First-principles data

| Formula | Method | Specific interface energy γi [J/m^2] |
|---|---|---|
| HfZn2 on Ge(111) | r2SCAN | 0.43 |
| NiBi2/4H-SiC(0001) contact | r2SCAN | 1.11 |
| Gd3Si5/Si(100) contact, with Sb segregation | r2SCAN | 1.06 |
| Zr2Pd/Ga2AsP(001) contact | r2SCAN | -0.88 |
| Ru2Si/Si(100) contact, with Ti segregation | r2SCAN | -0.46 |
| Ga/ZnS(001) contact | r2SCAN | 0.40 |
| HfSi2/Si(100) contact, with Bi segregation | r2SCAN | 1.31 |
| Y3Si5 on AlGaSb2(110) | r2SCAN | -0.15 |
| MoIr on Ge(110) | r2SCAN | 0.76 |
| Mo3Si/Si(100) contact, with N segregation | r2SCAN | 1.09 |
| TiCr2/Si(110) contact | r2SCAN | 0.25 |
| VNi2/ZnO(10-10) contact | r2SCAN | 1.47 |
| YSe/GaAs(110) contact | r2SCAN | 0.09 |
| Hf on CdSe(10-10) | r2SCAN | -0.70 |
| ZrB12/BP(110) contact | r2SCAN | 1.84 |
| ScSn2 on Si(110) | r2SCAN | 0.52 |
| ReSi on Si(111), with segregated Mg | r2SCAN | 0.80 |
| CaSn3 on ZnTe(001) | r2SCAN | -0.43 |
| Mg/3C-SiC(110) contact | r2SCAN | 1.58 |
| Zr2Cu/BeTe(110) contact | r2SCAN | 0.18 |
| Ni2In3/GaN(10-10) contact | r2SCAN | 1.73 |
| Co2Si on Si(111), with segregated Se | r2SCAN | 0.28 |
| NbGe2/Ge(110) contact | r2SCAN | 1.10 |
| Eu/ZnTe(110) contact | r2SCAN | -4.05 |